Simulation summary

1. B2 ScAl [Pm3̄m, No. 221], (110) facet: r2SCAN+rVV10 surface energy σ 1.48 J m-2
2. magnesium hydroxide fluoride [Pnma, No. 62], (011) facet: r2SCAN+rVV10 surface energy σ 0.88 J m-2
3. TaNiAl [Amm2, No. 38], (311) facet: r2SCAN meta-GGA surface energy σ 2.53 J m-2
4. NP-LaPdSn, (210) facet: r2SCAN meta-GGA surface energy σ 0.95 J m-2
5. La₁₀Sn₄O₃ [I4/mmm, No. 139], (001) facet: r2SCAN meta-GGA surface energy σ 0.60 J m-2
6. CrSF [Pmmn, No. 59], (001) facet: r2SCAN+rVV10 surface energy σ 0.17 J m-2
7. Er₃Pd₈Sb₄ [Fm3̄m, No. 225], (111) facet: r2SCAN meta-GGA surface energy σ 1.17 J m-2
8. NbMo7 [Fm-3m], (111) surface: r2SCAN meta-GGA (remark: perhaps lowered by a distortion) surface energy σ 2.35 J m-2
9. Cu₂MgSiTeS₃ [Cm, No. 8], (021) facet: r2SCAN meta-GGA surface energy σ 0.46 J m-2
10. Zr₆CN₃ [R3, No. 146], (101̄4) facet: r2SCAN+rVV10 surface energy σ 2.46 J m-2
11. Cd2GeS4 [I-4], (001) surface: r2SCAN meta-GGA surface energy σ 0.51 J m-2
12. MgBe₂N₂ [P3̄m1, No. 164], (0001) facet: r2SCAN+rVV10 surface energy σ 1.67 J m-2
13. SnO(SO4) [Pnma], (011) surface: r2SCAN meta-GGA surface energy σ 0.41 J m-2
14. defect chalcopyrite CdIn2Te4 [I-4], (110) surface: r2SCAN meta-GGA surface energy σ 0.38 J m-2
15. zinc-blende ZnSe, (100) facet: r2SCAN+rVV10 surface energy σ 0.73 J m-2; vs measured: ZnSe (F-43m): surface energy 0.6 J/m² ((110) face, fracture energy, fracture experiments)
16. Ca₃BiO₆ [R3̄, No. 148], (123̄2) facet: r2SCAN meta-GGA surface energy σ 0.65 J m-2
17. Sc₃Cu₄Si₄ [Immm, No. 71], (121) facet: r2SCAN meta-GGA surface energy σ 1.53 J m-2
18. Mg₂CdTe₃ [Imm2, No. 44], (132) facet: r2SCAN+rVV10 surface energy σ 0.44 J m-2
19. BiAl2Se4 [P4/nnc], (210) surface: r2SCAN+rVV10 surface energy σ 0.43 J m-2
20. Ag₂GeSeS₂ [Cmc2₁, No. 36], (100) facet: r2SCAN+rVV10 surface energy σ 0.31 J m-2
21. Pd₂₅Ge₉ [P3̄, No. 147], (011̄2) facet: r2SCAN+rVV10 surface energy σ 1.76 J m-2
22. Ca₂Pd₃Al [R3̄m, No. 166], (101̄1) facet: r2SCAN meta-GGA surface energy σ 1.07 J m-2
23. LuCu4In [F-43m], (331) surface: r2SCAN meta-GGA surface energy σ 1.73 J m-2
24. pyrochlore lutetium dititanate, (111) facet: r2SCAN meta-GGA (remark: may be polar) surface energy σ 1.54 J m-2
25. Ag2GaTe3 [Cc], (100) surface: r2SCAN+rVV10 surface energy σ 0.46 J m-2
26. ScCo₃C [Pm3̄m, No. 221], (211) facet: r2SCAN meta-GGA surface energy σ 2.50 J m-2
27. bismuth tungsten oxide [Aea2, No. 41], (131) facet: r2SCAN meta-GGA surface energy σ 0.61 J m-2
28. MgCu2-type BaRh₂, (331) facet: r2SCAN meta-GGA surface energy σ 0.87 J m-2
29. ordered In₀.₇₅Al₀.₂₅Bi [P4̄3m, No. 215], (210) facet: r2SCAN meta-GGA surface energy σ 0.45 J m-2
30. TlLa4Te3 [I4/mmm], (100) surface: r2SCAN+rVV10 surface energy σ 0.66 J m-2
31. TiV₂O₄ [Fd3̄m, No. 227], (310) facet: r2SCAN+rVV10 surface energy σ 1.91 J m-2
32. Ag₂CdSiTeS₃ [Cm, No. 8], (001) facet: r2SCAN+rVV10 surface energy σ 0.43 J m-2